| crystal | case | method | remark | O 1s binding energy shift without final-state effects, relative to the O average in the defect-free film [eV] | O 1s binding energy shift in the initial-state approximation, relative to the same atom without the defect [eV] |
|---|---|---|---|---|---|
| amorphous InGaZnO4 (cooled at 3 K/ps) | O atom (bonded to 2 Ga and 1 Zn; 2.69 Å from the defect) at an O vacancy (charge +2; the missing O was bonded to 1 In, 1 Ga and 2 Zn; nearest metals Zn at 2.1 Å, Zn at 2.2 Å, Ga at 2.2 Å, In at 2.3 Å and Ga at 2.9 Å) | DFT (r2SCAN) | not checked against measurements; a learned potential made the glass; without the cell's charged background, about 0.2 eV higher per unit of positive charge; with the core hole its sign may differ | -0.07 | 0.15 |